* MFM capacitor at V = 0 (film: Pca21 Hf$_{0.5}$Zr$_{0.5}$O$_{2}$ (001), both electrodes: Mo (110)), 8 cation planes thick, ordered alloy, at +2% biaxial strain, bcc Mo strained to fit the film, abrupt single-domain model, polarization counted from cubic fluorite, at the interface that the polarization points away from: r²SCAN+rVV10 (remark: not checked against measurements) 2D density of O(film)···Mo(electrode) close contacts 18.2 per nm², d$_{min}$(O_film–Mo_electrode) 2.05 Å, average O(film)–Mo(electrode) contact distance 2.19 Å, 2D density of Hf(film)···Mo(electrode) close contacts 12.1 per nm², d$_{min}$(Hf_film–Mo_electrode) 2.92 Å, average Hf(film)–Mo(electrode) contact distance 3.41 Å